Simulation summary

Calculations on H at an interstitial site of a-InGaSnZnO (In:Ga:Sn:Zn = 2:1:1:2) (charge 0, with H bonded to Zn at 1.73 Å, Sn at 1.94 Å, and 2.15 Å from the nearest O) with DFT (r2SCAN) (remark: a learned potential made the glass) yield a Q_B(H) of -0.30 e.

Calculations on the neutral complex [Ce(C2H4NO2)2(OH)(H2O)3] in water (dodecahedral, doublet, ligand bound by 2 amine N and 2 carboxyl O; ligand, in any protonation state: glycinate) with B3LYP-D4/C-PCM with no outer waters yield a highest harmonic vibrational frequency of 3842 cm⁻¹.

Calculations on an individual Pt adatom on Ir(111) at +3% (tensile) in-plane biaxial strain with r2SCAN+rVV10 (remark: not checked against measurements; the program warned about an electronic state) yield an E_d (hopping, easiest direction) of 0.335 eV.

Calculations on the gas-phase silylation Cu(iPr-amd) + SiHCl3 → Cu(SiCl3) + HiPr-amd (HiPr-amd: N,N'-diisopropylacetamidine, iPr-amd: N,N'-diisopropylacetamidinate) with ωB97X-D3(BJ) yield a reacting Cu-N bond length in reactant 1 of 2.02 angstrom, a Mayer bond order in reactant 1 of the Cu–N bond involved in the reaction of 0.97, a Hirshfeld atomic charge on copper in reactant 1 of 0.36 e, a bond distance d(H–Si) (reactant 2, reacting bond) of 1.47 angstrom and a Mayer's bond order for the reacting hydrogen-silicon bond in the second-listed reactant of 0.94.